First-principles data

low-density non-crystalline InGaZnO₄ (mass density 4.75 g/cm³), In atom (bonded to 5 O; 3.56 Å from the defect) at an O vacancy holding one H (charge +1; as H on metal; the missing O was bonded to 1 In and 3 Zn; nearest metals Zn at 1.9 Å, In at 1.9 Å, Zn at 2.0 Å, Zn at 3.1 Å and Zn at 3.2 Å) | LAK on r2SCAN geometries (remark: such values missed their lab check, which had only other elements; a learned potential made the glass; the sign means little, as η is near 1) | quadrupole coupling C_Q of ¹¹⁵In: 238 MHz
amorphous In-Ga-Zn oxide (In:Ga:Zn = 2:1:1), In atom (bonded to 6 O; 3.88 Å from the defect) at interstitial H (charge -1; as H on metal; nearest metals In at 1.9 Å, In at 2.0 Å, Ga at 3.2 Å, Ga at 3.3 Å and In at 3.3 Å) | LAK on r2SCAN geometries (remark: such values missed their lab check, which had only other elements; a learned potential made the glass; usually not the lowest form at this charge) | quadrupole coupling C_Q of ¹¹⁵In: 314 MHz